Calculated properties

r2SCAN meta-GGA predicts that CrHf on amorphous HfSiO4 (remark: a learned potential made the glass; this method failed a lab check: effective work function on HfO₂) has a Φm,eff of 3.930 eV.
r2SCAN meta-GGA gives amorphous Al₂O₃ with a Cd₃Ir metal gate (remark: a learned potential made the glass; this method failed a lab check: effective work function on HfO₂) a Φm,eff of 3.857 eV.
r2SCAN meta-GGA predicts that amorphous HfSiO₄ with a crystalline WN metal gate (remark: a learned potential made the glass; this method failed its lab check) has a Φm,eff of 4.609 eV.
r2SCAN meta-GGA gives amorphous Al₂O₃ with a Fe₃Bi metal gate (remark: a learned potential made the glass; this method failed a lab check: effective work function on HfO₂) a Φm,eff of 4.418 eV.
r2SCAN meta-GGA predicts that Ga3Hf on amorphous SiO2 (remark: a learned potential made the glass) has a Φm,eff of 4.383 eV, a metal work function after separation from the dielectric of 4.317 eV and a work of separation W_sep without relaxation of 0.277 J/m^2.
r2SCAN meta-GGA predicts that amorphous ZrO₂ with a crystalline TaTiC₂ metal gate (remark: a learned potential made the glass; this method failed its lab check) has a Φm,eff of 3.966 eV.
r2SCAN meta-GGA gives crystalline Nb3TaC4 on amorphous HfO2 (remark: a learned potential made the glass; this method failed its lab check) a Φm,eff of 4.125 eV.
r2SCAN meta-GGA predicts that largely disordered Ba on amorphous Al2O3 with 4.5 O/nm² between them (remark: a learned potential made the glass; this method failed its lab check) has a Φm,eff of 3.049 eV.